We ran DD-PBE0 on HSE06 geometries on the Ti-vacancy pair (Ti_Mg–V_Mg) in B1 MgO (charge +2, spin 1, about C2v symmetry, nucleus: Mg with 6 O at 2.00 to 2.24 Å, 2.24 Å from the atom with the most spin, mean of 2 alike) (remark: HSE06, which gave the structure, may spread the hole too far; the isotropic part lacks core polarization) and found that its ²⁵Mg Fermi contact term a_iso is 2.69 MHz and its ²⁵Mg axial hyperfine parameter b (A∥ = a + 2b) is -0.44 MHz.